formula  space group  case  theory  remark  formation energy [eV]
In8SSe7  P3m1, no. 156  neutral Se vacancy defect (site 2 of 7), 48-atom supercell, referenced to the pure elements  HSE06+D3(BJ)  doubtful: it includes the strain energy of another functional's geometry  2.87